DFT results

Compound; Space group; System; Method; Near-Fermi-level density of states (DOS, window half-width ≈ 0.4 eV) [states/eV per atom]
monoclinic LaPdGa2Si; C2, no. 5; nickel dopant on a silicon site, 1 in 5; r²SCAN+rVV10; 0.374